DFT results

Rh5Te8 (space group P-3m1) | DFT-PBEsol | density of states within about 0.4 eV of the Fermi energy 0.539 states/eV per atom